Simulation summary

compound & space group & system & functional & defect formation energy [eV] \\
\hline
Li$_3$Tm$_4$Te$_8$ & P$\bar{3}$m1, #164 & neutral vacant Te site, Te-rich growth conditions & r²SCAN+rVV10 & 1.5 \\
AgCuZnSiTe4 & I-4 & neutral Cu vacancy, Cu-rich & DFT (r2SCAN) & 0.1 \\
GaIrO4 & I41md & neutral O vacancy, O-rich & DFT (r2SCAN) & 2.5 \\
Ho$_3$ZnN & Pnma, #62 & neutral vacant N site, N-rich growth conditions & DFT (r2SCAN) & 4.7 \\
BiSbS$_3$ & Pnma, #62 & neutral vacant Sb site, Sb-rich growth conditions & r²SCAN+rVV10 & 2.5 \\
Na4CuTeO6 & P2/c & neutral Vac_O, O-rich conditions & DFT (r2SCAN) & 3.5 \\
AgMg2GaTe4 & I-42m & neutral Ag vacancy, Ag-rich & r²SCAN+rVV10 & 1.1 \\
Ca2AlTiO5 & Ima2 & neutral O vacancy, O-rich & DFT (r2SCAN) & 6.2 \\
MgTi$_3$N & Pm$\bar{3}$m, #221 & neutral vacant N site, N-rich growth conditions & DFT (r2SCAN) & 4.8 \\
Zr$_5$C$_3$N$_2$ & R$\bar{3}$m, #166 & neutral vacant N site, N-rich growth conditions & DFT (r2SCAN) & 3.3 \\
Mg$_2$Ir$_5$GeB$_2$ & P4/mbm, #127 & neutral vacant Mg site, Mg-rich growth conditions & DFT (r2SCAN) & 2.5 \\
Y$_6$GaTe$_3$Se$_2$ & C2/m, #12 & neutral vacant Ga site, Ga-rich growth conditions & r²SCAN+rVV10 & 2.9 \\
Nd$_2$CuSnO$_6$ & P2$_1$/m, #11 & neutral vacant O site, O-rich growth conditions & DFT (r2SCAN) & 3.5 \\
Ta$_2$VC$_3$ & P$\bar{3}$m1, #164 & neutral vacant C site, C-rich growth conditions & DFT (r2SCAN) & -0.1 \\
YMoN3 & Pna21 & neutral N vacancy, N-rich & DFT (r2SCAN) & 1.7 \\
BaAu2In2 & Pnma & neutral Au vacancy, Au-rich & DFT (r2SCAN) & 1.0 \\
Cs3BiSe3 & P213 & neutral Se vacancy, Se-rich & DFT (r2SCAN) & 2.2 \\
Y2Co2Ga & Immm & neutral Y vacancy, Y-rich & DFT (r2SCAN) & 2.1 \\
GdPdAl & Pnma, #62 & neutral vacant Pd site, Pd-rich growth conditions & DFT (r2SCAN) & 2.8 \\
CoMn$_2$O$_4$ & I4$_1$/amd, #141 & neutral vacant O site, O-rich growth conditions & r²SCAN+U & 4.3 \\
AgIn$_2$AsTe$_2$ & I$\bar{4}$m2, #119 & neutral vacant Te site, Te-rich growth conditions & r²SCAN+rVV10 & 2.0 \\
Ca2Pt3Ga & R-3m & neutral Pt vacancy, Pt-rich & DFT (r2SCAN) & 2.5 \\
MgMo3S4 & P-1 & neutral Mo vacancy, Mo-rich & r²SCAN+rVV10 & 2.4 \\
SrAl$_2$O$_4$ & P2$_1$, #4 & neutral vacant O site, O-rich growth conditions & hybrid DFT (HSE06) & 6.2 \\